Computed values

- W₂MoS₆, 2D sheet, +4.8% uniaxial strain along a shortest lattice vector, other dimensions held: PBE ionization potential 5.7 eV